DFT results

Task: estimate the r2SCAN result for the bcc Mo Σ13 (510)[001] symmetric tilt grain boundary containing Nb (one segregated atom for every 0.76 nm² of boundary) (remark: not checked against measurements).
Answer: ΔE_seg,FS from substitutional bulk Mo, minimum-energy site on either fracture surface, negative if bound -0.09 eV

Q: What does r2SCAN give for Nb at the coincidence interface of Mo(110) with TiN(001) (one solute atom per 0.84 nm², matched at 12:10 surface cells, rotated by 26.2°, TiN strained by -1.9% and -4.1%) (remark: not checked against measurements; an idealized interface, with no sites tried inside the TiN; may not be fully relaxed; the fracture surfaces are metastable)?
A: The solute segregation energy to the free Mo fracture surface relative to a substitutional site in bulk Mo (negative if bound) is -0.24 eV.